Calculated properties

Q: What does r2SCAN ΔSCF on r2SCAN+rVV10 geometries give for a surface Zn atom (bonded to 2 F and O, and to Cl of the adsorbate; 1.2 Å below the adsorbate-free surface's top heavy atom) beside reacted SiMe3Cl (split into C3H9Si (on F) and Cl (on Zn)) on fluorinated wurtzite ZnO(10-10), with 11.9 F per nm² (coverage 0.75 per nm²) (remark: its lab check passed, but had no case like this; the surface is metastable, as it has a lower form; other products may be lower)?
A: The core-level Zn 2p3/2 binding-energy shift (relative to the substrate's own line) is 0.79 eV, the initial-state part of the Zn 2p3/2 shift (relative to the substrate's own line) is 0.08 eV and the final-state (screening) part of the Zn 2p3/2 shift (relative to the substrate's own line) is 0.71 eV.